Task: estimate the DFT-r2SCAN result for a Zn atom (bonded to 5 O; 3.96 Å from the defect) at interstitial H (charge +1; as a hydroxyl; nearest metals Zn at 2.4 Å, Zn at 2.4 Å, Zn at 2.5 Å, Zn at 2.5 Å and In at 3.0 Å) in amorphous indium zinc oxide with an atomic In:Zn ratio of 1:3 (remark: not checked against measurements; a learned potential made the glass; includes a lasting rearrangement of the glass; without the cell's charged background, about 0.2 eV higher per unit of positive charge; with the core hole its sign may differ).
Answer: initial-state Zn 1s core-level shift (CLS) from the mean Zn binding energy in the defect-free film -0.28 eV and change in the atom's initial-state Zn 1s binding energy on introducing the defect 0.17 eV

Q: What does PBEsol ΔSCF on r2SCAN+rVV10 geometries give for a surface Al atom (bonded to H and 3 N; 0.1 Å above the adsorbate-free surface's top heavy atom) beside reacted SiH3(NMe2) (split into C2H8NSi (on Al and N) and H (on Al)) on bare AlN(10-10) (coverage 1.08 per nm²) (remark: its lab check passed, but had no case like this; other products may be lower)?
A: The aluminum 2p3/2 core-electron binding energy shift (ΔCEBE) from the same level in the substrate is 0.48 eV.

Q: What does TASK give for Sn-on-Ga substitutional defect near the amorphous HfO2/amorphous InGa3Zn2O8 heterointerface (within a-InGa3Zn2O8, 0.4 Å beyond interface 2, first shell of 4 O) (remark: one site in one model; a metastable level in HSE06; the glass itself may hold the carrier; not converged with the cell's size; the same calculation in HSE06 missed its lab check)?
A: The thermodynamic charge-state transition energy (0/-1) measured from the valence band top of amorphous InGa3Zn2O8 is 2.39 eV.

Q: What does r2SCAN ΔSCF on HSE06 geometries give for a Si atom (bonded to 4 O at 1.59 to 1.82 Å; 2.9 Å from the defect's centre; 6.1 Å into the amorphous SiO2 from the other interface) at an O vacancy (charge +2; 4.6 Å into the amorphous SiO2 from the interface) in a stack of orthorhombic Hf0.5Zr0.5O2(100) on amorphous SiO2 (remark: atoms' shifts narrowly missed their lab check; one small model of the interface; the alloy is an ordered stand-in; atoms move off their sites; the frozen core made Si's shifts 12% too large in test molecules; not converged with the cell's size)?
A: The Si 2p binding energy shift relative to the average inside the defect-free amorphous SiO2 is 1.48 eV.

Q: What does r2SCAN+rVV10//rev-vdW-DF2 give for the reaction AlH3(N(CH3)3)* → AlH3* + N(CH3)3* on Al/Ir-terminated IrAl(110) precovered with 9.8 F per nm² (supercell area of 1.02 nm²) (remark: the same calculation in rev-vdW-DF2 missed its lab check on clean surfaces' barriers; the layer has a lower arrangement that the search missed; the surface itself rearranges; counts from the reactant's rearranged layer; the search may have missed a lower arrangement of the layer; may include a further rebuilding of the surface; no saddle was found on the path)?
A: The apparent barrier along the proposed path, referenced to the gas-phase reactant is -4.50 eV.

Task: estimate the DFT-r2SCAN result for an O atom (bonded to 2 In and 2 Zn; 3.80 Å from the defect) at interstitial H (charge +1; as a hydroxyl; nearest metals Zn at 2.4 Å, Zn at 2.4 Å, In at 2.5 Å, In at 2.6 Å and In at 2.7 Å) in amorphous indium gallium zinc oxide with an atomic ratio of In:Ga:Zn = 2:1:3 (remark: not checked against measurements; a learned potential made the glass; without the cell's charged background, about 0.2 eV higher per unit of positive charge; with the core hole its sign may differ).
Answer: initial-state O 1s core-level shift (CLS) from the mean O binding energy in the defect-free film -0.32 eV and change in the atom's initial-state O 1s binding energy on introducing the defect 0.34 eV

Task: estimate the DFT-r2SCAN result for vacancy-mediated migration of Mn in ZrC (zirconium carbide) (Fm-3m) (substituting for Zr, as a complex with a vacant Zr site).
Answer: net Bader charge of the Mn atom in the transition state 0.98 e, m_Mn at the TS 2.57 μ_B, relaxation volume ΔV_rel at the transition state 2.5 Å³ and d_min(Mn-C) at the TS 1.93 Å

Q: What does DFT-r2SCAN give for an In atom (bonded to 7 O; 3.20 Å from the defect) at interstitial H (charge +1; as a hydroxyl; nearest metals In at 2.3 Å, In at 2.6 Å, In at 2.7 Å, In at 2.7 Å and Ga at 3.0 Å) in amorphous indium gallium oxide with an atomic In:Ga ratio of 2:1 (remark: such values missed their lab check, which had only other elements; a learned potential made the glass)?
A: The C_Q (e²qQ/h) of ¹¹⁵In is -165 MHz and the η (EFG) is 0.81.

Task: estimate the optB88-vdW//rev-vdW-DF2 result for CF3CO adsorbed on Ir(111) precovered with 5.8 O per nm² (1.03 nm² cell) (remark: the same calculation in rev-vdW-DF2 missed its lab check on clean surfaces).
Answer: ΔE_form (ref. H2O(g), CH4(g), HF(g), H2(g)) 3.74 eV and ΔE_ads relative to the clean surface (positive = weaker adsorption) 0.25 eV

Q: What does rev-vdW-DF2//r2SCAN+rVV10 give for the reaction SiH3* → SiH2* + H* (further dissociation; following SiH4 → SiH3* + H*; the grafted Si is bonded to three Cu of the surface) on bare Cu(111) (0.88 nm² cell) (remark: not checked against measurements)?
A: The activation barrier is 0.38 eV and the reverse activation energy is 0.13 eV.

Task: estimate the DFT (LDA) result for tetragonal (P42/nmc) Hf0.5Zr0.5O2 with Al on 6.25% of the cation sites and H on 3.12% of the anion sites (stress-free, one quasi-random Hf15Zr15Al2O62H2 cell) (remark: the same calculation in r2SCAN+rVV10 missed its lab check; the tetragonal cell is distorted, and is tetragonal only on average).
Answer: energy relative to the polar orthorhombic Pca2_1 phase 6.9 meV per formula unit

Task: estimate the r2SCAN + T-matrix and Boltzmann transport result for Ce on Ga's site in wurtzite GaN (P63mc) (charge +1, no free-carrier scattering, 1e20 defects/cm³) (remark: this method missed its lab check on dopants that give free carriers).
Answer: average mass-only phonon-defect scattering rate at 1 THz 0.050 ns⁻¹, average mass-only phonon-defect scattering rate at 1.5 THz 0.29 ns⁻¹, average mass-only phonon-defect scattering rate at 2 THz 1.2 ns⁻¹, average mass-only phonon-defect scattering rate at 3 THz 14 ns⁻¹, average mass-only phonon-defect scattering rate at 4 THz 74 ns⁻¹ and average mass-only phonon-defect scattering rate at 6 THz 26 ns⁻¹

Q: What does RPBE on rescaled r2SCAN geometries give for interstitial He diffusion in Pd2Si (palladium silicide) (P-62m) (remark: not checked against measurements)?
A: The classical (001) in-plane migration barrier (no ZPE) is 1.72 eV and the E_m in the (001) plane (incl. r2SCAN ZPE) is 1.73 eV.

Task: estimate the one-shot HSE06 on r2SCAN+rVV10 orbitals and geometries result for a freestanding (0001)-oriented film of wurtzite GaN (P63mc, 7 cation layers thick) (2×2 supercell, 3 OH⁻ added on the face P points toward and 3 H⁺ on the opposite face, 1 substitutional In_Ga per 35 Å² in the outermost cation layer of that opposite face) (remark: not checked against measurements).
Answer: solution energy (taking up wurtzite InN and giving off wurtzite GaN) 0.529 eV per In

Task: estimate the r2SCAN on HSE06 geometries result for Al on Zr's site next to Y on Zr's site in monoclinic ZrO2 (P21/c) (charge -1, spin 1/2, about C1 symmetry, nucleus: Zr with 7 O at 2.03 to 2.35 Å, 2.17 Å from the atom with the most spin) (remark: this charge is never the stable one).
Answer: e²qQ/h (⁹¹Zr) -36.2 MHz and Voronoi spin population of the atom -0.017 electrons

Task: estimate the LC-ωPBE-D3(BJ)/SMD//B3LYP-D4 result for rupture of the Si-O bond in Si(OH)3-OC(O)CH3, a deposited SiO2 cluster model, by HF2⁻ (aq) (3 extra explicit H2O, [etchant] = 1 M, associative pathway) (remark: this method missed its lab check).
Answer: Gibbs free energy barrier at 25 °C (largest rise from the reactants or any preceding minimum) 35.2 kJ/mol and log10 of the pseudo-first-order Eyring rate constant per bond in s⁻¹ at 25 °C and 1 mol/L etchant 6.6

Q: What does HSE06 on r2SCAN+rVV10 geometries give for Hf0.5Zr0.5O2 in the antipolar Pbca structure with a cation-site Ce doping level of 12.5% (epitaxially strained to the (111) plane of the polar phase at 0% biaxial strain, in its own lowest-energy orientation, single Hf14Zr14Ce4O64 SQS) (remark: not checked against measurements)?
A: The theoretical energy band gap (counting any defect levels) is 3.96 eV.

Task: estimate the optB88-vdW//rev-vdW-DF2 result for H2 adsorbed on Si-terminated PtSi(011) (axes b < a < c) with 5.1 H per nm² adsorbed beforehand (supercell area of 1.58 nm²) (remark: the same calculation in rev-vdW-DF2 missed its lab check on clean surfaces; an adsorbed state may be short-lived).
Answer: ΔE_ads relative to the clean surface (positive = weaker adsorption) 0.00 eV

Task: estimate the r2SCAN+rVV10 result for a loss peak (mostly the antisymmetric C-H stretch of CH3 bonded to Si) in the infrared difference spectrum (after less before, reacting groups only, field normal to the surface, 20 cm-1 line width) of the step O-SiMe3* + BCl3 → O-BCl2* + SiMe3Cl (earlier: SiMe3(NMe2) binds at O-H and loses NMe2 as HNMe2) on OH-terminated α-cristobalite SiO2(101) with 4.9 single Si-OH groups per nm² (1.6 nm² surface cell) (remark: such values missed their lab check in r2SCAN+rVV10; the product may have lower forms).
Answer: ω_harm 3097 cm-1

Q: What does DFT-r2SCAN give for an O atom (bonded to 2 In and 2 Ga; 2.76 Å from the defect) at an O vacancy holding one H (charge -1; as H on metal; the missing O was bonded to 3 In and 1 Zn; nearest metals In at 2.1 Å, In at 2.1 Å, In at 2.4 Å, Zn at 2.4 Å and Zn at 3.0 Å) in InGaZnO4 (amorphous) (remark: not checked against measurements; a learned potential made the glass; it may ionize in a larger cell; metals trap two of the electrons, and in HSE06 such forms are almost never as stable as charge +1; without the cell's charged background, about 0.2 eV higher per unit of positive charge; with the core hole its sign may differ)?
A: The initial-state O 1s core-level shift (CLS) from the mean O binding energy in the defect-free film is 0.00 eV and the change in the atom's initial-state O 1s binding energy on introducing the defect is 0.02 eV.

Task: estimate the r2SCAN+rVV10 result for C2H4 on hydroxylated β-Ga2O3(010) with 5.8 nm⁻² terminal and 5.8 nm⁻² bridging OH (adsorbed as the whole molecule, 0.73 per square nanometre).
Answer: net atoms-in-molecules (Bader) charge on the adsorbate 0.02 e and vacuum energy level shift on adsorption 0.05 eV

Q: What does harmonic transition-state theory on optB88-vdW//rev-vdW-DF2 give for the reaction Rh(cod)(Cp)* → Rh(cyclo[CCHCHCHCH])(cod)* + H* on Rh(111) precovered with 7.6 O per nm² (1.57 nm² cell, cod: 1,5-cyclooctadiene) (remark: the same calculation in rev-vdW-DF2 missed its lab check on clean surfaces' barriers; the layer rearranges into a higher form than its reference, and a lower one may exist; the layer has a lower arrangement that the search missed; the search may have missed a lower arrangement of the layer; may be too fast, as any rise to the separated fragments isn't counted)?
A: The log₁₀ of the forward rate constant k_f (s⁻¹) at 200 °C is 7.7, the log₁₀ of the forward rate constant k_f (s⁻¹) at 300 °C is 8.6 and the log₁₀ of the forward rate constant k_f (s⁻¹) at 400 °C is 9.3.

Q: What does PBEsol on HSE06 geometries give for As on Ge's site next to a vacancy of Ge in rutile GeO2 (P42/mnm) (charge -2, spin 1/2, about C1 symmetry, nucleus: As with 6 O at 1.71 to 1.93 Å, part of the defect, 4.41 Å from the atom with the most spin)?
A: The C_Q(⁷⁵As) is 67.4 MHz and the Voronoi spin population of the atom is 0.000 electrons.

Task: estimate the rev-vdW-DF2 result for an ordered monolayer of the phosphonic acid C8H19O3P (R-PO(OH)2 → RPO3H* + H*, R = octyl, H* on a surface anion) on bare RuO2(110) (3.4 molecules per nm², 2 per cell) (remark: this kind of calculation missed its lab check; r2SCAN+rVV10's magnetism here may be an artefact; without spin, though the layer may be magnetic).
Answer: height of the monolayer's topmost atom above that of the uncoated surface, excluding hydrogen atoms 8.2 Å